Calculated properties

Compound	Symmetry	Case	Functional	Remark	Ionization potential [eV]
BaCaZnP2	Cmc21	(100) face, 8.3 Å film	r2SCAN+rVV10	-	3.52
ordered Ga0.5Al0.5Se0.5S0.5	P3m1	free-standing 2D crystal, 4 layers	N12-SX	doubtful	4.20
BaIrGaO6	P312	(11-20) face, 7.8 Å film	r2SCAN	-	5.96
Ir2S3	Pbcn	(010) face, 12.0 Å film	r2SCAN	-	5.50
V2O5	C2/m	free-standing 2D crystal, 1 layer	HSE06+D3	-	9.87
orthorhombic TlBr	-	free-standing 2D crystal, 1 layer	TM	-	5.29
KO	Cmce	(110) face, 9.6 Å film	HISS	-	3.74
Mg3V2O8	R-3m	(0001) face, 13.7 Å film	PBEsol	-	6.97
Cs2PdS2	Cmc21	(100) face, 3.7 Å film	r2SCAN+D3(BJ)	-	3.38
Ba2CrO3F	P4/nmm	(100) face, 5.9 Å film	HSE06	-	3.37
MgCrO3	R-3	(10-11) face, 8.2 Å film	r2SCAN	-	4.57
InHBr	C2/m	(001) surface, 8.9 Å film	HSE03	-	5.61